Calculated properties

Q: What does AM05 give for Sc2InAl3N6 [P-3m1] (remark: doubtful: it includes the strain energy of another functional's geometry)?
A: The energy of formation is -1.14 eV per atom.

Task: estimate the r2SCAN result for PdInBi [P6_3mc].
Answer: computed band gap 0.00 eV

Task: estimate the PBEsol result for Mg2Cd2SeTe3 [Amm2].
Answer: transverse speed of sound in a polycrystal 1.661 km/s and elastic Debye temperature 175.2 K

Q: What does r2SCAN give for Al2In2NPAs2 [Amm2]?
A: The volume is 21.2 Å³ per atom.

Q: What does PET-OMat-S (machine-learned potential) give for InB4P5 [R3m]?
A: The lowest optical phonon at the zone centre (negative if imaginary) is 24.51 cm⁻¹.

Task: estimate the HSE06 result for VZrCN [P4/nmm] (using the VTiCN cell parameters).
Answer: computed band gap 0.00 eV

Task: estimate the PBEsol result for CsCaP [P4/nmm] (-0.5% biaxial strain in the (001) plane).
Answer: lowest optical phonon at the zone centre (negative if imaginary) 49.92 cm⁻¹, mean electronic relative permittivity 6.034, long-wavelength refractive index (mean over directions) 2.457 and birefringence (extraordinary less ordinary index) -0.004

Task: estimate the HSE06 result for SrPd2P4 [I4/mmm].
Answer: density of states within about 0.2 eV of the Fermi level 0.066 states/eV per atom, shear modulus (Hill average) 41.27 GPa, Young's modulus (Hill average) 108.7 GPa, elastic constant C11 196.9 GPa, elastic constant C12 39.21 GPa and elastic constant C13 63.86 GPa